Calculated properties

| compound | method | remark | length of the breaking C-H bond in the transition state [Å] | magnitude of the TS imaginary frequency with the slab atoms held fixed [cm^-1] | net charge on the adsorbate at the saddle point (Bader partitioning) [e] | change in forward activation energy on including zero-point energy [eV] |
|---|---|---|---|---|---|---|
| bond scission of adsorbed CH<sub>2</sub>N that gives HCN* and H* on iridium (111) | rev-vdW-DF2 | the saddle is mainly another motion than the bond's breaking | 1.20 | 48 | -0.45 | -0.11 |